Calculated properties

Within DFT (LDA), Sc6In2O [Fm-3m] is found to have an average DOS within approximately ±0.2 eV of the Fermi level of 1.076 states/eV per atom.

A (001)-oriented film of TiGe (ca. 9 Å thick, outermost titanium exchanged for hafnium) was studied in WC, where its average DOS within approximately ±0.2 eV of the Fermi level equals 0.379 states/eV per atom.

hexagonal NbLaSi3(11-20) [P63/mmc, no. 194] (film thickness 12.4 Å) was studied in DFT (r2SCAN), where its average DOS within approximately ±0.2 eV of the Fermi level equals 0.605 states/eV per atom.

Within DFT (r2SCAN), rhombohedral Al2W3Ti3(10-10) [R32, no. 155] (film thickness 4.1 Å) is found to have an average DOS within approximately ±0.2 eV of the Fermi level of 0.871 states/eV per atom.

Within DFT (LDA), hexagonal Bi2RhMg6(10-10) [P-62m, no. 189] (film thickness 21.1 Å) is found to have an average DOS within approximately ±0.2 eV of the Fermi level of 0.283 states/eV per atom.

BaPdP [I41md] was studied in rev-vdW-DF2, where its average DOS within approximately ±0.2 eV of the Fermi level equals 0.588 states/eV per atom.

Within r2SCAN+rVV10, CoCu3In6 [P3m1] is found to have an average DOS within approximately ±0.2 eV of the Fermi level of 0.308 states/eV per atom.

Within DFT-PBEsol, AgCu4 [P4/nmm] is found to have an average DOS within approximately ±0.2 eV of the Fermi level of 0.303 states/eV per atom.

A (010)-oriented film of Ga (ca. 12 Å thick, outermost gallium exchanged for aluminum) was studied in PBEsol+D4 (remark: doubtful), where its average DOS within approximately ±0.2 eV of the Fermi level equals 0.408 states/eV per atom.

tetragonal Bi2Sc2La2P(100) [I4/mmm, no. 139] (film thickness 12.1 Å) was studied in optPBE-vdW, where its average DOS within approximately ±0.2 eV of the Fermi level equals 1.126 states/eV per atom.

Within r2SCAN+SOC, Mg2YAu2 [I4/mmm] is found to have an average DOS within approximately ±0.2 eV of the Fermi level of 0.500 states/eV per atom.

Within DFT-PBEsol, a (110) film of WRh8 (about 11 Å thick ({100} on the underlying cubic axes)) is found to have an average DOS within approximately ±0.2 eV of the Fermi level of 1.206 states/eV per atom.

monoclinic Sn3AuNi(100) [P21/c, no. 14] (film thickness 13.1 Å) was studied in DFT (LDA) (remark: doubtful), where its average DOS within approximately ±0.2 eV of the Fermi level equals 0.448 states/eV per atom.

Within MGGAC, monoclinic MoZrS2Te2 [Cm, no. 8] is found to have an average DOS within approximately ±0.2 eV of the Fermi level of 0.603 states/eV per atom.

tetragonal CuPt5W4(110) [P4/mmm, no. 123] (film thickness 7.7 Å) was studied in DFT (r2SCAN), where its average DOS within approximately ±0.2 eV of the Fermi level equals 0.693 states/eV per atom.

trigonal GaZnNi4Hf2(10-10) [P-3m1, no. 164] (film thickness 10.5 Å) was studied in hybrid DFT (HSE06), where its average DOS within approximately ±0.2 eV of the Fermi level equals 0.424 states/eV per atom.

An atomically thin sheet of trigonal Sn2Se3 [P-3m1, no. 164] (2-layer) was studied in HSE06+D3(BJ), where its average DOS within approximately ±0.2 eV of the Fermi level equals 0.317 states/eV per atom.

Within DFT-PBEsol, hexagonal SnSc4C2Se [P-6m2, no. 187] is found to have an average DOS within approximately ±0.2 eV of the Fermi level of 0.257 states/eV per atom, an arithmetic mean of the Voigt and Reuss shear moduli of 73.02 GPa, a Hill-averaged Young's modulus of 178.7 GPa, a C11 of 210.8 GPa, a C12 of 65.26 GPa and a C13 of 52.21 GPa.

Within MGGAC, tetragonal Al3CuAg [I4mm, no. 107] is found to have an average DOS within approximately ±0.2 eV of the Fermi level of 0.315 states/eV per atom.

Within hybrid DFT (HSE06), tetragonal Ag2Pt3(101) [I4/mmm, no. 139] (film thickness 8.3 Å) is found to have an average DOS within approximately ±0.2 eV of the Fermi level of 0.460 states/eV per atom.

Within MS-B86bl, tetragonal CuHfSc [I4mm, no. 107] is found to have an average DOS within approximately ±0.2 eV of the Fermi level of 1.362 states/eV per atom and an average Fermi velocity of 2.214 10⁵ m/s.

tetragonal W3Nb2Ta(110) [P4/mmm, no. 123] (film thickness 6.8 Å) was studied in r2SCAN+SOC, where its average DOS within approximately ±0.2 eV of the Fermi level equals 0.901 states/eV per atom.

Within DFT-PBEsol, the (110) surface of InAl5 [P4/mmm] (10.4 Å film) is found to have an average DOS within approximately ±0.2 eV of the Fermi level of 0.449 states/eV per atom.

monoclinic Rh2SrAs2(001) [P21/c, no. 14] (film thickness 16.7 Å) was studied in N12, where its average DOS within approximately ±0.2 eV of the Fermi level equals 0.402 states/eV per atom.

Within DFT-PBEsol, tetragonal BiPd2Ca2(100) [P4/mbm, no. 127] (film thickness 11.6 Å) (remark: doubtful) is found to have an average DOS within approximately ±0.2 eV of the Fermi level of 0.442 states/eV per atom.

Within HSE12s, tetragonal ordered Sr0.5Ca0.5NbO3(100) [I-42m, no. 121] (film thickness 11.2 Å) is found to have an average DOS within approximately ±0.2 eV of the Fermi level of 0.321 states/eV per atom.

The (11-20) surface of Ti4GeC2Bi [P-6m2] (6.3 Å film) was studied in vdW-DF2, where its average DOS within approximately ±0.2 eV of the Fermi level equals 0.755 states/eV per atom.

monoclinic Sn2MgNa6 [C2/m, no. 12] was studied in SOGGA, where its average DOS within approximately ±0.2 eV of the Fermi level equals 0.126 states/eV per atom.

Within hybrid DFT (HSE06), tetragonal GaPt2Fe(100) [I4/mmm, no. 139] (film thickness 3.9 Å) is found to have an average DOS within approximately ±0.2 eV of the Fermi level of 0.409 states/eV per atom.

Within DFT-PBEsol, orthorhombic Al2Sr3Si2(010) [Immm, no. 71] (film thickness 4.8 Å) is found to have an average DOS within approximately ±0.2 eV of the Fermi level of 1.002 states/eV per atom.

The (001) surface of Pt2Ni5Ga2 [C2/m] (11.0 Å film) was studied in DFT (r2SCAN), where its average DOS within approximately ±0.2 eV of the Fermi level equals 1.338 states/eV per atom.

Within optB88-vdW, rhombohedral Pd6La2P [R-3m, no. 166] is found to have an average DOS within approximately ±0.2 eV of the Fermi level of 0.550 states/eV per atom.